Computed values

Task: estimate the PBE0-D3(BJ)//ωB97X-D3(BJ) result for the gas-phase protolysis Pt(CH3)3Cp + HI → Pt(CH3)2CpI + CH4 (remark: the same calculation in ωB97M-V missed its lab check on activation energies).
Answer: singlet TS enthalpy at 298 K with respect to the isolated reactants (step 1 of 2) 74.8 kJ/mol

Task: estimate the HISS result for a zinc-on-gallium antisite defect next to nitrogen at the oxygen position in indium gallium zinc oxide (space group P2/m) (with an ordered cation distribution, O site with local environment 2 Ga + 2 Zn, mean neighbour distance 1.99 Å, net spin moment 2 μB when the charge is +2 and 1 μB when it is +1, in a metastable geometry when it is +1) (remark: one charge is never the lowest (negative U); such values missed their lab check).
Answer: E_opt (vertical), electron photoionization to the conduction band from charge +1 3.10 eV, vertical emission energy for radiative hole capture at charge state +1 0.94 eV and vertical excitation energy from the VBM to the defect level, initial charge state +2 4.04 eV

Task: estimate the HSE06 result for a Hf atom (bonded to 6 O at 1.93 to 2.23 Å and 1 H at 2.10 Å; bonded to the added H; 1.3 Å into the monoclinic HfO2 from the interface) at interstitial H (charge -1; 0.5 Å into the amorphous SiO2 from the interface) in a stack of monoclinic HfO2(001) on amorphous SiO2 (remark: one small model of the interface).
Answer: Hf IAO charge (ground state) 1.49 e

Q: What does r2SCAN give for scandium at the aluminum position in α-aluminium oxide (-1 charge state with 1 unpaired e⁻)?
A: The Sc displacement from the ideal lattice site is 0.17 Å.

Q: What does r2SCAN give for interstitial zinc (Zn_i) diffusion in elemental tantalum (space group P4_2/mnm) (remark: not checked against measurements; activation energies built on it missed their lab check)?
A: The diffusion barrier along [001] is 0.91 eV and the Em (3D) is 1.06 eV.

Q: What does RPBE//rev-vdW-DF2 give for the reaction CCOH* → CCO* + H* on Ir(100) (remark: not checked against measurements)?
A: The reaction energy E_rxn, non-interacting separate adsorbates is -0.52 eV.

Task: estimate the transition-state theory on RPBE//r2SCAN+rVV10 result for the reaction GaCl3(g) → GaCl2* + Cl* (dissociative adsorption; GaCl2 goes to the As atom and Cl to the In atom) at a threefold atom at the trench's edge and the dimer atom that it bears (bare In and bare As) on clean (001) surface of InAs in the β2(2×4) structure (2.96 nm² slab cell) (remark: r2SCAN+rVV10 missed its lab check on barriers; a lower path may exist).
Answer: log10 k (s⁻¹) for barrier crossing from the adsorbed state, 400 °C 8.0, log10 k (s⁻¹) for barrier crossing from the adsorbed state, 550 °C 8.9 and log10 k (s⁻¹) for barrier crossing from the adsorbed state, 700 °C 9.5

Task: estimate the harmonic transition-state theory on RPBE//rev-vdW-DF2 result for the reaction Rh(cod)(Cp)* → Rh(cod)* + (Cp)* on Rh(111) precovered with 5.7 NH per nm² (1.57 nm² cell, cod: 1,5-cyclooctadiene) (remark: the barrier may be too high, as the path starts above the reactants' lowest state; a lower path may have been missed; may be too fast, as any rise to the separated fragments isn't counted).
Answer: log10 of the reactive sticking probability at 300 °C, assuming no blocking by the layer -34.4

Task: estimate the r2SCAN molecular dynamics result for one impact of a neutral 25 eV Ar atom on rearranged form of amorphous SiO2 with F (incident along the normal, aimed at a point 0.1 Å from the highest Si atom, on a line that passes 0.89 Å from F 0.8 Å above the top and 0.10 Å from Si 0.4 Å below the top, slab at 0 K) (remark: not checked against measurements; one trajectory, not a mean; a learned potential made the glass).
Answer: N_broken, slab bonds still broken between remaining atoms after relaxing 1 and newly formed bond count in the slab among the atoms that remain, after relaxation 2

Q: What does r2SCAN+rVV10 give for the reaction Si-Si + HBr → Si-Br + H-Si of one molecule with one Si-Si bond in a-SiOₓ (x = 1.75, Si40O70 model) (at one 2.38 Å bond picked as typical, with the attacked Si bonded to 3 O and 1 Si, and the leaving Si to 3 O and 1 Si at angles of 107°, 108° and 118° to the bond, before the molecule comes) (remark: the glass is a bond-switching model)?
A: The Bader effective charge of the Si being attacked is 2.44 e and the net atomic charge of the leaving Si from Bader analysis is 2.54 e.

Q: What does optB88-vdW on rev-vdW-DF2 geometries give for an ordered monolayer of the thiol C12H26S (R-SH → RS* + ½ H2, R = dodecyl) on bare (110)-oriented NiAl surface (4.33 molecules per square nanometre, with 1 in the computational cell) (remark: not checked against measurements; noisy by about 0.05 eV)?
A: The work function of the bare surface is 4.92 eV.

Q: What does ωB97M-V//r2SCAN+rVV10 give for the reaction Hf(NMe2)4* → Hf vacancy + Hf(NMe2)4(g) at a top Hf atom (originally bonded to 6 F) on amorphous HfF4 (a-HfF4) (lateral cell area of 1.39 nm²) (remark: not checked against measurements; a state may be metastable; one site of one small amorphous model)?
A: The E_des(etch product) is 2.61 eV.

Q: What does optB88-vdW//rev-vdW-DF2 give for Ni(CH2CHCH2)Cp adsorbed on Si-terminated NiSi2(111) precovered with 5.2 CH2CHCH2 per nm² (1.15 nm² cell) (remark: the same calculation in rev-vdW-DF2 missed its lab check on clean surfaces; the search may have missed a lower arrangement of the layer)?
A: The formation energy referenced to the Ni(allyl)Cp molecule in the gas phase is -0.80 eV.

Task: estimate the r2SCAN result for an O atom (bonded to 1 In and 2 Ga; 3.31 Å from the defect) at interstitial H (charge -1; as H on metal; nearest metals Ga at 1.8 Å, In at 2.0 Å, In at 2.7 Å, Ga at 3.2 Å and In at 3.4 Å) in amorphous oxide of In and Ga in the atomic ratio 1:2 (remark: such values missed their lab check; a learned potential made the glass; usually not the lowest form at this charge).
Answer: ¹⁷O NMR quadrupolar coupling parameter C_Q 5.26 MHz and EFG asymmetry parameter η 0.37

Q: What does harmonic transition-state theory on rev-vdW-DF2 give for the reaction Ru(dmbd)(CO)3* → Ru(dmbd)(CO)2* + CO* on Al-terminated RuAl(100) precovered with 1.9 CH3CH(CH2)CH3 per nm² (1.61 nm² cell, dmbd: 2,3-dimethylbutadiene) (remark: this method missed its lab check on clean surfaces' barriers; the saddle has no imaginary mode on a rigid slab; may be too fast, as any rise to the separated fragments isn't counted)?
A: The log₁₀ of the forward rate constant kf (s⁻¹) at 200 °C is 7.0, the log₁₀ of the forward rate constant kf (s⁻¹) at 300 °C is 8.0 and the log₁₀ of the forward rate constant kf (s⁻¹) at 400 °C is 8.7.

Q: What does PBEsol on HSE06 geometries give for interstitial O (charge -2; 3.1 Å into the amorphous SiO2 from the SiO2/HfO2 interface nearest the channel's upper face; nearest its centre are O at 0.0 Å, Si at 1.6 Å and Si at 1.6 Å) in a stack of HfO2-on-SiO2 dielectric stack on the (001) surface of silicon (remark: atoms' shifts narrowly missed their lab check; one small model of the interface; includes a wider rearrangement of the stack; atoms move off their sites)?
A: The defect-induced O 1s core-level binding energy shift (initial-state approximation, single atom at 4.2 Å from the defect centre, higher-valued of 2 groups there) is 0.24 eV and the defect-induced initial-state Si 2p core-level shift for one atom 4.2 Å from the defect center is -0.05 eV.

Task: estimate the rev-vdW-DF2 result for decomposition of SiH2I2* to SiH2I* + I* on Co/Si-terminated CoSi(100) preloaded with 1.9 (Cp)/nm² (simulation cell of 1.56 nm² in the surface plane) (remark: the barrier may be too high, as the path starts above the reactants' lowest state).
Answer: dTS(Si-I), breaking bond 3.20 Å, magnitude of the imaginary vibrational wavenumber at the saddle point, slab kept rigid 23 cm⁻¹, net adsorbate charge at the transition state from Bader analysis -0.39 e and ZPE correction to the forward barrier 0.00 eV

Task: estimate the r2SCAN on HSE06 geometries result for Bi on Ti's site in anatase TiO2 (space group I41/amd) (charge 0, spin 1/2, about D2d symmetry, nucleus: Ti with 6 O at 1.93 to 1.97 Å, 3.17 Å from the atom with the most spin, mean of 4 alike) (remark: this charge is never the stable one; in a test radical the isotropic part was over 25% off the all-electron value).
Answer: ⁴⁷Ti isotropic hyperfine coupling constant 2.30 MHz and A_dip(⁴⁷Ti) (A∥ = A_iso + 2A_dip) 0.40 MHz

Task: estimate the PBEsol result for an α-In2Se3-type monolayer of Al2SeTe2 (Te-Al-Se-Al-Te from the bottom) (relaxed from a polar start, fourfold metal below and sixfold above) (remark: not checked against measurements).
Answer: lattice parameter a 3.993 Å, height difference h between the uppermost and lowermost atomic planes 6.51 Å, out-of-plane offset of the central anion from the metals' mean height, positive upward 0.419 Å, out-of-plane polarization P_2D (positive upward) -12.62 pC/m and ΔV (vacuum above minus vacuum below) -1.425 V

Q: What does HSE06-D3(BJ)//r2SCAN+rVV10 with a ωB97M-V cluster correction give for the reaction SiH3(g) + H* → SiH4(g) (abstraction by a radical) at a surface C atom on H-terminated (110) face of diamond (1.07 nm² slab cell) (remark: r2SCAN+rVV10 missed its lab check on barriers)?
A: The transition-state energy relative to the adsorbed state is 0.71 eV, the ΔETS with reactants at infinite separation as reference is 0.45 eV, the Eb,rev referenced to the adsorbed products is 0.49 eV and the overall activation energy, largest rise from any state to a later one, with desorption included is 0.71 eV.

Q: What does DD-PBE0 on r2SCAN geometries give for an extra Ni atom in methyl-doped organosilicate glass (SiCOH) at one CH3 to three Si (+1 charge state, average over supercells) (remark: not checked against measurements; the glass is a bond-switching model; a saddle is unconfirmed; a lower path may be missing)?
A: The migration energy barrier to a distance of 10 Å, referenced to the lowest site is 0.77 eV.

Task: estimate the r2SCAN result for the C-F pair (interstitial C and F off-centre on a vacant Mo site) in Mo (space group Im-3m) (108-site supercell, 2.51 Å apart, sharing no host neighbours, C beside 5 Mo, F beside 5 Mo).
Answer: change in relaxation volume upon pair formation -5.0 Å3, greatest distance moved by a host atom 0.28 Å, QTAIM atomic charge q(C) -1.29 e, d_min(C-Mo) 2.09 Å, QTAIM atomic charge q(F) -0.79 e and d_min(F-Mo) 2.12 Å

Q: What does optB88-vdW on rescaled r2SCAN+rVV10 geometries give for brittle cleavage parallel to the (10-10) crystallographic plane of boron nitride (space group P6_3/mmc) (layered hexagonal structure, cut between atomic planes 1.44 Å apart, with B and N outermost on both sides, reconstructed in a cell of 2.50 × 13.05 Å) (remark: not checked against measurements; the clean faces are a reconstruction, which may need heat to form; may depend on the slab's thickness; the slab may have begun to change phase, so it may depend on the thickness)?
A: The relaxed work of separation (both faces together, for the lowest structure found in r2SCAN+rVV10) is 3.58 J/m².

Task: estimate the r2SCAN molecular dynamics result for a recoil event initiated on the hafnium sublattice of hafnium dioxide (m-phase (baddeleyite), a < b < c, β = 99°, 7 oxygen neighbours, supercell of 192 atoms at 0 K, launched along [-1 -0.09 0.02], 47° from pointing at a bonded neighbour, closest approach of the path line 0.8 Å to the O atom 3.5 Å ahead, single 51.4 eV recoil event).
Answer: distance between the recoiling atom and its original site 8.85 fs into the recoil 0.65 Å, distance between the recoiling atom and its original site 13.48 fs into the recoil 0.97 Å, distance between the recoiling atom and its original site 18.3 fs into the recoil 1.29 Å, distance between the recoiling atom and its original site 28.62 fs into the recoil 1.93 Å, distance between the recoiling atom and its original site 40.91 fs into the recoil 2.55 Å and distance between the recoiling atom and its original site 62.33 fs into the recoil 3.40 Å